Calculated properties

theta-TaN (#187); PBE; a 2.952 Å; unit cell dimension c 2.900 Å; mass per unit volume 14.79 g/cc; mean nearest-neighbour (NN) spacing 2.238 Å; mean separation ⟨d⟩ between nitrogen and its 6 closest neighbors 2.238 Å [measured: a = 2.936, c = 2.886 Å (WC type); TaN (hexagonal, P-62m): density 14.1 g/cm³ (directly measured, not X-ray density)]
TaNbSi<sub>4</sub> (#22); r2SCAN; electronic density of states near the Fermi level (within about 0.4 eV) 0.271 states/eV per atom
NiPtCo (#44); LAK; spin polarisation in the vicinity of the Fermi level -65.21 %; maximum atom-resolved spin moment 2.141 Bohr magnetons
NaCsTe (#129); PBE+D3(BJ); static dielectric constant 8.1
GaIn<sub>2</sub>ScN<sub>4</sub> (#166); optB88-vdW; harmonic average of the effective mass of holes over crystal directions 0.465 m0
AuSnAl<sub>6</sub> (#123), SL with (m, n) = (1, 1); rSCAN (remark: doubtful: it includes the strain energy of another functional's geometry); ΔE<sub>f</sub> 0.07 eV per atom
VTiO<sub>4</sub> (#30); HSEsol; net magnetic moment μ 0.17 μB/atom
Hf3ZrSi2N2 (Pm); PBE; volume per atom 15.1 Å^3/atom
Zn<sub>3</sub>Hg<sub>2</sub>CdSe<sub>3</sub>S<sub>3</sub> (#8), SL with (m, n) = (1, 1); PBE; ΔE<sub>f</sub> -0.48 eV per atom
YNbO4 (P21); PBE; electron effective mass 2.05 m0
cristobalite-type BPO4 (I-4); PBEsol (remark: doubtful); harmonic average of the effective mass of holes over crystal directions 3.617 m0
MoTaSe4 (P-6m2); rev-vdW-DF2; calculated band gap 0.00 eV
ordered VS0.5Se0.5Te (No. 156); PBE+D3(BJ); net magnetic moment μ 0.26 μB/atom
BiLi<sub>2</sub>SbS<sub>4</sub> (#51), SL with (m, n) = (2, 2); r2SCAN; volume per atom 20.7 Å^3/atom
Ge2N2O (Cmc21); r2SCAN; electron effective mass 0.32 m0
Sn<sub>4</sub>Ni<sub>7</sub> (#187); PBE; electronic density of states near the Fermi level (within about 0.4 eV) 0.593 states/eV per atom
WVS2Te2 (P3m1); LDA; electronic density of states near the Fermi level (within about 0.4 eV) 0.405 states/eV per atom; spin polarisation in the vicinity of the Fermi level -17.73 %; maximum atom-resolved spin moment 0.512 Bohr magnetons
TiSiGe<sub>2</sub> (#115), SL with (m, n) = (2, 2); LDA; electronic density of states near the Fermi level (within about 0.4 eV) 0.507 states/eV per atom
AlAs; PBE; bulk modulus K 67 GPa [measured: bulk modulus 74 GPa (zincblende)]
Ta<sub>4</sub>NiCo (#123), SL with (m, n) = (1, 1); PBE (remark: doubtful: it includes the strain energy of another functional's geometry); ΔE<sub>f</sub> 0.29 eV per atom
NiAuMgZn (P4/mmm), 2 + 2 superlattice; PBE; mass per unit volume 9.502 g/cc; mean nearest-neighbour (NN) spacing 2.680 Å; a 4.095 Å; mean separation ⟨d⟩ between zinc and its 12 closest neighbors 2.739 Å; mean separation ⟨d⟩ between magnesium and its 12 closest neighbors 2.827 Å
NbScO<sub>4</sub> (#65); PBE; volume per atom 12.1 Å^3/atom
WS2, sheet, two layers, turned 180°, S over W; PBE+D3(BJ); VBM depth below vacuum 5.25 eV
NiPtCoMn (#123); PET-OMat-S (machine-learned potential); second-order elastic constant C<sub>44</sub> 120.1 GPa; ω<sub>max</sub>(Γ) of the simulation cell 256.6 cm⁻¹; Hill-averaged Poisson ratio 0.270; longitudinal sound velocity v<sub>l</sub> (polycrystalline) 4.848 km s⁻¹; speed of sound (shear waves, polycrystal) 2.721 km s⁻¹; Debye characteristic temperature from elastic data 387.9 K